1. MgVO3 [Cmcm], -3% biaxial strain in the (010) plane, other dimensions held: rSCAN maximum local spin moment 1.010 Bohr magnetons, median optical excitation energy 7.490 eV
2. sodium tantalate [Cmmm]: N12-SX conduction-band effective mass 0.51 m₀
3. Hg4 Mg4 S7 Se1 [P3m1]: HSE ρ 5.037 g cm⁻³, average nearest-neighbor distance ⟨d<sub>NN</sub>⟩ 2.500 Å, a 4.130 Å, lattice constant c 26.85 Å, average distance from the Hg site to its 4 nearest neighbors 2.556 Å
4. Co1 Ga8 La2 [P4/mmm], +1% uniaxial deformation along [100]: DFT-LDA density of states within about 0.4 eV of the Fermi energy 0.436 states/eV per atom